| compound | space group | functional | calculated direct gap E$_g$,dir [eV] | direction-averaged hole mass m$_h$ (harmonic mean) [m₀] |
|---|---|---|---|---|
| Pb$_2$Mg$_2$S$_3$Se | R$\bar{3}$m | HSE06 | 1.682 | 0.304 |